DFT results

HSE06 + one-dimensional multiphonon theory predicts that a Sc–vacancy defect pair (Sc_Si–V_Si) in 4H-SiC [P6_3mc] (on the hexagonal site of Si and the quasi-cubic site of Si, net spin 2 μB at charge -1 and 3 μB at charge -2, in a metastable form at charge -1) (remark: the same atoms are lower as another defect; may be a broken-symmetry spin state; the spin is unsure; the pair isn't bound at some charges; other routes probably dominate; such values missed their lab check badly, and real capture can be far faster) has a hole trapping cross-section at room temperature, direct multiphonon mechanism, trap charge -2 before capture of 5.6e-23 cm², a hole trapping cross-section at 150 K, direct multiphonon mechanism, trap charge -2 before capture of 5.9e-23 cm², a hole trapping cross-section at 450 K, direct multiphonon mechanism, trap charge -2 before capture of 1.1e-22 cm², a C_p (300 K, direct multiphonon capture, defect charge q = -2 before capture) of 5.1e-16 cm³/s and an activation energy of the hole capture cross section near 300 K for charge state -2 of 0.02 eV.
r2SCAN + one-dimensional multiphonon theory with HSE06 coupling predicts that a Zr–vacancy defect pair (Zr_Ga–V_Ga) in β-Ga2O3 (on the Ga site with 4 O neighbours at a mean 1.84 Å and the Ga site with 4 O neighbours at a mean 1.84 Å, net spin 2 μB at charge 0 and 1 μB at charge -1) (remark: it has rearranged away from the named sites; one charge is never the lowest (negative U); such values missed their lab check badly, and real capture can be far faster) has a direct multiphonon electron capture cross-section at room temperature, charge state 0 of 1.9e-21 cm².
DD-r2SCAN + one-dimensional multiphonon theory with HSE06 coupling gives a Ga monovacancy (V_Ga) in GaSb (net spin 1 μB at charge -2 and 0 μB at charge -3) (remark: depends on the cell's size; from an extrapolated curve; other routes probably dominate; such values missed their lab check badly, and real capture can be far faster) a hole trapping cross-section at room temperature, direct multiphonon mechanism, trap charge -3 before capture of 1.1e-23 cm².
HSE06 + one-dimensional multiphonon theory gives N on O's site in alpha-quartz GeO2 [P3121] (net spin 1 μB at charge 0 and 0 μB at charge -1) (remark: other routes probably dominate; such values missed their lab check badly, and real capture can be far faster) a direct multiphonon electron capture cross-section at room temperature, charge state 0 of 3.7e-19 cm², a direct multiphonon electron capture cross-section at 150 K, charge state 0 of 1.8e-19 cm², a direct multiphonon electron capture cross-section at 450 K, charge state 0 of 7.3e-19 cm², an electron capture coefficient C_n at room temperature by direct multiphonon capture, initial charge state 0 of 6.7e-12 cm³/s and a local Arrhenius activation energy of the electron-capture cross-section σ_n at about 300 K, trap charge 0 before capture of 0.04 eV.
HSE06 + one-dimensional multiphonon theory gives a W–vacancy defect pair (W_In–V_Zn) in InGaZnO4 [P2/m] (with its cations ordered, on the In site with 6 O neighbours at a mean 2.19 Å, net spin 0 μB at charge +1 and 1 μB at charge 0) (remark: other routes probably dominate; such values missed their lab check badly, and real capture can be far faster) a direct multiphonon electron capture cross-section at room temperature, charge state +1 of 8.6e-17 cm², a direct multiphonon electron capture cross-section at 150 K, charge state +1 of 2.8e-17 cm², a direct multiphonon electron capture cross-section at 450 K, charge state +1 of 1.5e-16 cm², an electron capture coefficient C_n at room temperature by direct multiphonon capture, initial charge state +1 of 2e-09 cm³/s and a local Arrhenius activation energy of the electron-capture cross-section σ_n at about 300 K, trap charge +1 before capture of 0.04 eV.
HISS + one-dimensional multiphonon theory with HSE06 coupling predicts that a vanadium substitutional on La in hexagonal La2O3 (net spin 0 μB at charge +2 and 1 μB at charge +1) (remark: the host also self-traps holes; such values missed their lab check badly, and real capture can be far faster) has a hole trapping cross-section at room temperature, direct multiphonon mechanism, trap charge +1 before capture of 5.2e-19 cm².
HISS + one-dimensional multiphonon theory with HSE06 coupling gives an Ag substitutional on Ti (Ag_Ti) in antiferrodistortive SrTiO3 (net spin 1 μB at charge 0 and 2 μB at charge -1) (remark: one charge is never the lowest (negative U); the carrier changes its orbital on the way; depends on the cell's size; may include a distortion of the host itself; depends on where the coupling is taken; such values missed their lab check badly, and real capture can be far faster) a direct multiphonon electron capture cross-section at room temperature, charge state 0 of 5.7e-21 cm².
HSE06 + one-dimensional multiphonon theory gives a Tc substitutional on Ti (Tc_Ti) in rutile TiO2 [P4_2/mnm] (net spin 1 μB at charge +2 and 2 μB at charge +1) (remark: depends on the cell's size; from an extrapolated curve; other routes probably dominate; such values missed their lab check badly, and real capture can be far faster) a direct multiphonon electron capture cross-section at room temperature, charge state +2 of 1.5e-22 cm², a direct multiphonon electron capture cross-section at 150 K, charge state +2 of 9e-23 cm², a direct multiphonon electron capture cross-section at 450 K, charge state +2 of 3.6e-22 cm², an electron capture coefficient C_n at room temperature by direct multiphonon capture, initial charge state +2 of 1.9e-15 cm³/s and a local Arrhenius activation energy of the electron-capture cross-section σ_n at about 300 K, trap charge +2 before capture of 0.04 eV.